Simulation summary

[DFT (r2SCAN)] Mg2PtGa3 (P63/mmc): first-neighbor distance r(Ga–Ga) = 2.56 Å, shortest Pt–Ga distance = 2.62 Å, shortest Mg–Ga distance = 3.03 Å
[r²SCAN+rVV10] Sr5PbSe6 (C2/m): shortest Pb–Se distance = 3.11 Å, shortest Sr–Se distance = 3.11 Å
[DFT (r2SCAN)] TiNbP (Pnma): shortest Ti–P distance = 2.45 Å, shortest Nb–P distance = 2.59 Å
[DFT (r2SCAN)] ScHfRu (Amm2): shortest Hf–Ru distance = 2.62 Å, shortest Sc–Ru distance = 2.70 Å
[DFT (r2SCAN)] MgMn2Pd5 (I4/mmm): shortest Mn–Pd distance = 2.66 Å, shortest Mg–Pd distance = 2.79 Å, first-neighbor distance r(Pd–Pd) = 2.79 Å
[DFT (r2SCAN)] KCuF4 (P21/c): shortest Cu–F distance = 1.76 Å, shortest K–F distance = 2.67 Å
[r²SCAN+rVV10] Cs3Cd2GeBr9 (P-3m1): shortest Cd–Br distance = 2.75 Å, shortest Ge–Br distance = 2.75 Å, shortest Cs–Br distance = 3.88 Å
[DFT (r2SCAN)] BaNpTcO6 (P312): shortest Tc–O distance = 2.01 Å, shortest Np–O distance = 2.08 Å, shortest Ba–O distance = 2.69 Å
[DFT (r2SCAN)] ZnZr(SO4)3 (R3c): shortest S–O distance = 1.44 Å, shortest Zn–O distance = 2.05 Å, shortest Zr–O distance = 2.06 Å
[DFT (r2SCAN)] Sc3Hf2TiN6 (C2/m): shortest Hf–N distance = 2.18 Å, shortest Ti–N distance = 2.20 Å, shortest Sc–N distance = 2.21 Å
[DFT (r2SCAN)] Zr8Co2IrCu (C222): shortest Zr–Co distance = 2.73 Å, shortest Zr–Ir distance = 2.75 Å, shortest Co–Cu distance = 2.76 Å, shortest Zr–Cu distance = 2.77 Å
[DFT (r2SCAN)] Mg2MnReN4 (I-42m): shortest Re–N distance = 1.86 Å, shortest Mg–N distance = 2.08 Å, shortest Mn–N distance = 2.09 Å
[DFT (r2SCAN)] LaCo8P5 (Pmmn): shortest Co–P distance = 2.12 Å, shortest La–Co distance = 3.06 Å
[DFT (r2SCAN)] Zr5Sn2Ge2 (Cmce): first-neighbor distance r(Ge–Ge) = 2.70 Å, shortest Zr–Ge distance = 2.76 Å, shortest Zr–Sn distance = 2.93 Å
[DFT (r2SCAN)] Pt9CuIn2 (P4/mmm): shortest Pt–Cu distance = 2.72 Å, first-neighbor distance r(Pt–Pt) = 2.72 Å, shortest Pt–In distance = 2.81 Å
[r²SCAN+rVV10] Na2UTi2Te6 (C2/m): shortest Ti–Te distance = 2.84 Å, shortest U–Te distance = 3.04 Å, shortest Na–Te distance = 3.15 Å
[r²SCAN+U] SrCaV(PO4)2 (P-1): shortest P–O distance = 1.51 Å, shortest V–O distance = 2.09 Å, shortest Ca–O distance = 2.28 Å, shortest Sr–O distance = 2.55 Å
[DFT (r2SCAN)] Zn8GaAl6 (P-3): shortest Zn–Al distance = 2.56 Å, first-neighbor distance r(Zn–Zn) = 2.56 Å, shortest Ga–Al distance = 2.94 Å
[DFT (r2SCAN)] Na3Ce2PrS6 (C2/m): shortest Ce–S distance = 2.86 Å, shortest Pr–S distance = 2.87 Å, shortest Na–S distance = 2.97 Å
[DFT (r2SCAN)] Rh3CuZn4 (I4/mmm): shortest Rh–Zn distance = 2.56 Å, shortest Cu–Zn distance = 2.57 Å
[r²SCAN+rVV10] PbGa2UCl8 (P2/m): shortest U–Cl distance = 2.56 Å, shortest Ga–Cl distance = 2.71 Å, shortest Pb–Cl distance = 2.85 Å
[DFT (r2SCAN)] NaTl(SO4)2 (C2/m): shortest S–O distance = 1.44 Å, shortest Tl–O distance = 2.23 Å, shortest Na–O distance = 2.31 Å
[DFT (r2SCAN)] Cu9Fe9S16 (P-42m): shortest Cu–S distance = 2.25 Å, shortest Fe–S distance = 2.26 Å
[DFT (r2SCAN)] La2Ce2O5Se2 (I4/mmm): shortest Ce–O distance = 2.11 Å, shortest La–O distance = 2.62 Å, shortest La–Se distance = 3.14 Å